{"formula": "Ni4Pd5", "sg": "I4/mmm", "xc": "DFT-r2SCAN", "NN Ni–Ni separation [Å]": 2.45, "nearest-neighbour Ni–Pd distance [Å]": 2.60, "NN Pd–Pd separation [Å]": 2.61}
{"formula": "K2CoBr5", "sg": "I4mm", "xc": "r²SCAN+U+rVV10", "nearest-neighbour Co–Br distance [Å]": 2.44, "nearest-neighbour K–Br distance [Å]": 3.46}